Relaxed structures from a DFT study of CH3OH adsorbed on Ir(111) precovered with 2.9 PF3 per nm²

They can include metastable forms and reference structures, such as a clean host or a free molecule. Learned potentials proposed many of the starting structures, and made any amorphous part.

A slab (CF9H4Ir96OP3), relaxed in rev-vdW-DF2 with the first 64 atoms held:
114
Lattice="10.9144 0 0 -5.4572 9.4522 0 0 0 27.5" pbc="T T F"
Ir 1.364 0.788 6
Ir 4.093 0.788 6
Ir 6.822 0.788 6
Ir 9.55 0.788 6
Ir 0 3.151 6
Ir 2.729 3.151 6
Ir 5.457 3.151 6
Ir 8.186 3.151 6
Ir -1.364 5.514 6
Ir 1.364 5.514 6
Ir 4.093 5.514 6
Ir 6.822 5.514 6
Ir -2.729 7.877 6
Ir 0 7.877 6
Ir 2.729 7.877 6
Ir 5.457 7.877 6
Ir 0 0 8.228
Ir 2.729 0 8.228
Ir 5.457 0 8.228
Ir 8.186 0 8.228
Ir -1.364 2.363 8.228
Ir 1.364 2.363 8.228
Ir 4.093 2.363 8.228
Ir 6.822 2.363 8.228
Ir -2.729 4.726 8.228
Ir 0 4.726 8.228
Ir 2.729 4.726 8.228
Ir 5.457 4.726 8.228
Ir -4.093 7.089 8.228
Ir -1.364 7.089 8.228
Ir 1.364 7.089 8.228
Ir 4.093 7.089 8.228
Ir 0 1.575 10.456
Ir 2.729 1.575 10.456
Ir 5.457 1.575 10.456
Ir 8.186 1.575 10.456
Ir -1.364 3.938 10.456
Ir 1.364 3.938 10.456
Ir 4.093 3.938 10.456
Ir 6.822 3.938 10.456
Ir -2.729 6.301 10.456
Ir 0 6.301 10.456
Ir 2.729 6.301 10.456
Ir 5.457 6.301 10.456
Ir -4.093 8.665 10.456
Ir -1.364 8.665 10.456
Ir 1.364 8.665 10.456
Ir 4.093 8.665 10.456
Ir 1.364 0.788 12.684
Ir 4.093 0.788 12.684
Ir 6.822 0.788 12.684
Ir 9.55 0.788 12.684
Ir 0 3.151 12.684
Ir 2.729 3.151 12.684
Ir 5.457 3.151 12.684
Ir 8.186 3.151 12.684
Ir -1.364 5.514 12.684
Ir 1.364 5.514 12.684
Ir 4.093 5.514 12.684
Ir 6.822 5.514 12.684
Ir -2.729 7.877 12.684
Ir 0 7.877 12.684
Ir 2.729 7.877 12.684
Ir 5.457 7.877 12.684
Ir 0.006 0.009 14.912
Ir -1.351 2.354 14.908
Ir 1.358 2.351 14.915
Ir 4.091 2.359 14.897
Ir 6.827 2.36 14.907
Ir 0.01 4.725 14.887
Ir 2.731 4.735 14.907
Ir 5.463 4.722 14.91
Ir 8.187 4.72 14.911
Ir -4.09 7.094 14.895
Ir -1.354 7.102 14.905
Ir 1.376 7.083 14.908
Ir 4.085 7.083 14.906
Ir -2.718 9.447 14.909
Ir -0.005 9.437 14.905
Ir 2.734 9.443 14.885
Ir 2.756 1.588 17.071
Ir 5.47 1.581 17.059
Ir 8.181 1.556 17.068
Ir 1.369 3.935 17.064
Ir 4.104 3.915 17.069
Ir 6.83 3.943 17.137
Ir -1.348 3.952 17.064
Ir -2.721 6.294 17.06
Ir 0.004 6.272 17.066
Ir 5.484 6.306 17.065
Ir -4.091 8.636 17.066
Ir 1.388 8.678 17.067
Ir 4.093 8.66 17.063
Ir 0.004 1.571 17.303
Ir 2.74 6.295 17.31
Ir -1.354 8.661 17.305
P -0.046 1.56 19.45
O 6.811 3.785 19.393
H 7.312 2.953 19.526
P 2.755 6.294 19.458
P -1.341 8.648 19.452
H -2.472 5.003 19.954
H 6.799 5.73 20.043
F 10.663 0.206 20.227
F 4.911 0.302 20.244
F -1.168 2.388 20.211
C 7.39 4.826 20.224
F 1.814 5.306 20.245
F 4.09 5.968 20.233
F -0.77 7.392 20.222
F 2.381 7.61 20.239
F -2.701 8.76 20.244
F 1.183 2.096 20.272
H 7.302 4.518 21.275

A slab (CF9H4Ir96OP3), relaxed in rev-vdW-DF2 with the first 64 atoms held:
114
Lattice="10.9144 0 0 -5.4572 9.4522 0 0 0 27.5" pbc="T T F"
Ir 1.364 0.788 6
Ir 4.093 0.788 6
Ir 6.822 0.788 6
Ir 9.55 0.788 6
Ir 0 3.151 6
Ir 2.729 3.151 6
Ir 5.457 3.151 6
Ir 8.186 3.151 6
Ir -1.364 5.514 6
Ir 1.364 5.514 6
Ir 4.093 5.514 6
Ir 6.822 5.514 6
Ir -2.729 7.877 6
Ir 0 7.877 6
Ir 2.729 7.877 6
Ir 5.457 7.877 6
Ir 0 0 8.228
Ir 2.729 0 8.228
Ir 5.457 0 8.228
Ir 8.186 0 8.228
Ir -1.364 2.363 8.228
Ir 1.364 2.363 8.228
Ir 4.093 2.363 8.228
Ir 6.822 2.363 8.228
Ir -2.729 4.726 8.228
Ir 0 4.726 8.228
Ir 2.729 4.726 8.228
Ir 5.457 4.726 8.228
Ir -4.093 7.089 8.228
Ir -1.364 7.089 8.228
Ir 1.364 7.089 8.228
Ir 4.093 7.089 8.228
Ir 0 1.575 10.456
Ir 2.729 1.575 10.456
Ir 5.457 1.575 10.456
Ir 8.186 1.575 10.456
Ir -1.364 3.938 10.456
Ir 1.364 3.938 10.456
Ir 4.093 3.938 10.456
Ir 6.822 3.938 10.456
Ir -2.729 6.301 10.456
Ir 0 6.301 10.456
Ir 2.729 6.301 10.456
Ir 5.457 6.301 10.456
Ir -4.093 8.665 10.456
Ir -1.364 8.665 10.456
Ir 1.364 8.665 10.456
Ir 4.093 8.665 10.456
Ir 1.364 0.788 12.684
Ir 4.093 0.788 12.684
Ir 6.822 0.788 12.684
Ir 9.55 0.788 12.684
Ir 0 3.151 12.684
Ir 2.729 3.151 12.684
Ir 5.457 3.151 12.684
Ir 8.186 3.151 12.684
Ir -1.364 5.514 12.684
Ir 1.364 5.514 12.684
Ir 4.093 5.514 12.684
Ir 6.822 5.514 12.684
Ir -2.729 7.877 12.684
Ir 0 7.877 12.684
Ir 2.729 7.877 12.684
Ir 5.457 7.877 12.684
Ir 8.188 0.01 14.915
Ir 1.365 2.368 14.916
Ir 4.107 2.361 14.895
Ir 6.833 2.351 14.912
Ir 9.542 2.351 14.909
Ir -2.729 4.727 14.883
Ir 0.001 4.721 14.905
Ir 2.731 4.722 14.908
Ir 5.464 4.736 14.908
Ir -1.367 7.102 14.905
Ir 1.371 7.096 14.893
Ir 4.107 7.083 14.903
Ir 6.818 7.08 14.91
Ir -5.45 9.447 14.886
Ir -2.716 9.435 14.906
Ir -0.003 9.444 14.91
Ir 0.027 1.557 17.067
Ir 2.741 1.575 17.063
Ir 5.449 1.585 17.069
Ir -1.362 3.949 17.064
Ir 1.382 3.93 17.129
Ir 4.103 3.919 17.067
Ir 6.843 3.932 17.066
Ir -2.708 6.275 17.061
Ir 0.023 6.288 17.066
Ir 2.722 6.303 17.063
Ir 1.388 8.64 17.064
Ir -4.096 8.675 17.068
Ir 4.117 8.656 17.065
Ir 8.205 1.57 17.303
Ir 5.471 6.292 17.304
Ir -1.349 8.655 17.303
P 8.239 1.584 19.45
O 1.23 4.078 19.38
P -1.312 8.589 19.449
H 0.257 4.076 19.498
P 5.45 6.274 19.453
H 1.428 2.063 19.977
H 2.896 3.095 20.059
F 8.576 0.266 20.241
F 9.263 2.532 20.209
C 1.815 3.06 20.235
F 6.41 5.297 20.233
F 4.122 5.912 20.221
F -1.924 7.348 20.206
F 5.799 7.59 20.247
F 0.067 8.633 20.212
F 3.418 0.26 20.286
F 6.954 1.998 20.259
H 1.589 3.313 21.28

A slab (CF9H4Ir96OP3), relaxed in rev-vdW-DF2 with the first 64 atoms held:
114
Lattice="10.9144 0 0 -5.4572 9.4522 0 0 0 27.5" pbc="T T F"
Ir 1.364 0.788 6
Ir 4.093 0.788 6
Ir 6.822 0.788 6
Ir 9.55 0.788 6
Ir 0 3.151 6
Ir 2.729 3.151 6
Ir 5.457 3.151 6
Ir 8.186 3.151 6
Ir -1.364 5.514 6
Ir 1.364 5.514 6
Ir 4.093 5.514 6
Ir 6.822 5.514 6
Ir -2.729 7.877 6
Ir 0 7.877 6
Ir 2.729 7.877 6
Ir 5.457 7.877 6
Ir 0 0 8.228
Ir 2.729 0 8.228
Ir 5.457 0 8.228
Ir 8.186 0 8.228
Ir -1.364 2.363 8.228
Ir 1.364 2.363 8.228
Ir 4.093 2.363 8.228
Ir 6.822 2.363 8.228
Ir -2.729 4.726 8.228
Ir 0 4.726 8.228
Ir 2.729 4.726 8.228
Ir 5.457 4.726 8.228
Ir -4.093 7.089 8.228
Ir -1.364 7.089 8.228
Ir 1.364 7.089 8.228
Ir 4.093 7.089 8.228
Ir 0 1.575 10.456
Ir 2.729 1.575 10.456
Ir 5.457 1.575 10.456
Ir 8.186 1.575 10.456
Ir -1.364 3.938 10.456
Ir 1.364 3.938 10.456
Ir 4.093 3.938 10.456
Ir 6.822 3.938 10.456
Ir -2.729 6.301 10.456
Ir 0 6.301 10.456
Ir 2.729 6.301 10.456
Ir 5.457 6.301 10.456
Ir -4.093 8.665 10.456
Ir -1.364 8.665 10.456
Ir 1.364 8.665 10.456
Ir 4.093 8.665 10.456
Ir 1.364 0.788 12.684
Ir 4.093 0.788 12.684
Ir 6.822 0.788 12.684
Ir 9.55 0.788 12.684
Ir 0 3.151 12.684
Ir 2.729 3.151 12.684
Ir 5.457 3.151 12.684
Ir 8.186 3.151 12.684
Ir -1.364 5.514 12.684
Ir 1.364 5.514 12.684
Ir 4.093 5.514 12.684
Ir 6.822 5.514 12.684
Ir -2.729 7.877 12.684
Ir 0 7.877 12.684
Ir 2.729 7.877 12.684
Ir 5.457 7.877 12.684
Ir 0.005 0.005 14.905
Ir -1.344 2.365 14.937
Ir 1.356 2.353 14.92
Ir 4.086 2.356 14.894
Ir 6.83 2.354 14.893
Ir -2.711 4.722 14.908
Ir 0.007 4.723 14.908
Ir 2.728 4.735 14.905
Ir 5.453 4.727 14.882
Ir -4.093 7.095 14.891
Ir -1.353 7.102 14.908
Ir 1.375 7.084 14.899
Ir 4.083 7.082 14.911
Ir -2.716 9.448 14.909
Ir -0.005 9.439 14.907
Ir 2.737 9.445 14.887
Ir 2.756 1.593 17.07
Ir 5.477 1.588 17.066
Ir 8.166 1.563 17.067
Ir 1.383 3.936 17.067
Ir 4.12 3.917 17.065
Ir 6.81 3.931 17.07
Ir -1.374 3.95 17.13
Ir -2.738 6.298 17.055
Ir 0.008 6.292 17.062
Ir 5.489 6.286 17.068
Ir -4.085 8.627 17.061
Ir 1.396 8.675 17.064
Ir 4.097 8.661 17.063
Ir 0.017 1.555 17.301
Ir 2.745 6.294 17.313
Ir -1.35 8.663 17.305
P 0.062 1.349 19.447
O -1.288 4.111 19.401
P -1.249 8.704 19.449
H -0.711 4.892 19.531
P 2.736 6.26 19.458
H 7.867 5.159 19.912
H 7.819 3.366 20.02
F 0.631 0.023 20.088
C 8.426 4.259 20.206
F 3.678 5.266 20.234
F 1.396 5.903 20.233
F 0.153 8.752 20.17
F 3.528 0.419 20.257
F 9.634 1.39 20.272
F 0.894 2.365 20.317
F -1.85 7.498 20.281
F 3.093 7.562 20.267
H -2.193 4.306 21.264
